Computed values

According to HSE06 on r2SCAN+rVV10 geometries, titanium-doped tetragonal-phase Hf0.5Zr0.5O2 (P42/nmc), doping level 12.5% of cation sites (in-plane lattice fixed to the polar phase's (111) plane at -2% biaxial strain, most stable orientation of this phase, one Hf14Zr14Ti4O64 special quasirandom structure) (remark: not checked against measurements; the tetragonal cell is distorted, and is tetragonal only on average) has a computed band gap (counting any defect levels) of 4.86 eV.